| compound | system | method | remark | result |
|---|---|---|---|---|
| monolayer of MoS2, then modified (S replaced by 2 O: 11.5 per nm²) | recoil ejection of MoO4 from the surface, kick along the outward normal to the group MoO4 as a whole with ligands that it shared with its neighbours, which has 2 Mo-O and 3 O-Mo bonds to the surface and whose Mo lies 1.85 Å below the highest atom, 1.40 nm² cell at 0 K, one trajectory after a recoil of 24.06 eV, the departing fragment being the kicked atoms with any ligands that hung on them, less any that have broken away | r2SCAN molecular dynamics | - | rise of the departing fragment (at 190.41 fs) 6.51 Å; rise of the departing fragment (at 215.84 fs) 7.02 Å |
| an extra Rh atom in amorphous MgSiO3 | charge 0, mean over cells | r2SCAN | a learned potential made the glass | Bader charge of Rh (at the transition state of migration) -0.09 e; net spin moment (at the transition state of migration) 1 μB; distance from Rh to its nearest atom (at the transition state of migration) 2.06 Å; strain energy of the glass (at the transition state of migration) 1.82 eV |
| 3C-SiC:Ti (F-43m, [Ti] = 1.5×10²¹ cm⁻³, 3.12% of Si sites) | periodic dopants in the neutral charge state, lattice vectors of the r2SCAN-relaxed undoped host, spin-orbit effects omitted | r2SCAN | not checked against measurements | mean energy of the Ti d level in the conduction band (above the valence band edge) 3.22 eV; bottom of the Ti d level in the conduction band (above the valence band edge) 2.59 eV; top of the Ti d level in the conduction band (above the valence band edge) 4.27 eV; filling of the Ti d level in the conduction band 0.0 %; share on Ti of the Ti d level in the conduction band 58 % |
| β-Si3N4(0001) (clean, reconstructed surface) | one impact of a neutral 5 eV Cl atom, incident at 90° to the surface plane, undeflected path 1.78 Å from N and 0.46 Å from Si, respectively 0.8 and 1.9 Å beneath the highest host atom, depth positive below that atom, target temperature 0 K | r2SCAN molecular dynamics | the total energy wasn't well conserved; one trajectory, not a mean | kinetic energy of the projectile (at 80.2 fs) 2.38 eV; kinetic energy of the projectile (at 97.5 fs) 2.38 eV; kinetic energy of the projectile (at 115 fs) 2.09 eV; kinetic energy of the projectile (at 136.6 fs) 1.57 eV; kinetic energy of the projectile (at 189.9 fs) 0.49 eV; kinetic energy of the projectile (at 232 fs) 0.19 eV |
| fluorinated (-111) face of monoclinic-phase HfO2 carrying 18.3 fluorine atoms per square nanometer | W atom (bonded to 6 F) of intact adsorbed WF6, at a coverage of 0.76/nm² | r2SCAN on r2SCAN+rVV10 geometries | the surface is metastable, as it has a lower form; a bond of the surface opens; less sure, as electrons probably drifted into a level that the hole pulls down | Bader charge of W (with the core hole, counting its charge) 3.31 e; adsorbate's gain of Bader electrons with the core hole (which overstates the charge transfer) 0.17 |
| amorphous indium gallium oxide with an atomic In:Ga ratio of 1:5 | O atom (bonded to 1 In and 2 Ga at 1.86 to 2.11 Å), sample 6, generated by quenching, no defect introduced | r2SCAN with semicore states | such values missed their lab check; a learned potential made the glass | quadrupole coupling C_Q of ¹⁷O 5.71 MHz |
| GaP | interstitial hydrogen neighboring zinc at the gallium position, charge -1, spin 1/2, about Cs symmetry, nucleus: Ga with 4 P at 2.34 to 2.37 Å and 1 H at 2.54 Å, 3.85 Å from the atom with the most spin, mean of 2 alike | HSE06 | this charge is never the stable one; the isotropic part lacks core polarization | isotropic ⁶⁹Ga hyperfine coupling a 195 MHz; axial ⁶⁹Ga hyperfine coupling b (A∥ = a + 2b) 3.93 MHz |
| uncovered (110) face of tungsten | C atom (bonded to 3 H and Pt, and to W of the surface) of intact adsorbed Pt(MeCp)Me3, at a coverage of 0.88/nm² | RPBE ΔSCF on r2SCAN+rVV10 geometries | its lab check passed, but had no case like this; partly dissociated, with a bond stretched by over 18%; at best metastable, as a reacted form is lower | core-level C 1s binding energy (from the Fermi level, calibrated to one measured line) 283.66 eV |